| Compound | Case | Method | Remark | Transition level below conduction band (+2/0) [eV] | Transition level above valence band (+2/0) [eV] |
|---|---|---|---|---|---|
| self-trapped hole center in the peroxide configuration (q = +2) in amorphous In-Ga-Zn oxide (1:1:2 cation ratio) | on atoms within a few Å of an O site at the top of the valence band, originally bonded to Zn at 1.95 Å, Zn at 2.02 Å, In at 2.12 Å, In at 2.35 Å | HSE06 | a learned potential made the glass; not checked against measurements, and a related check on crystals missed; one site in one model | 1.96 | 0.64 |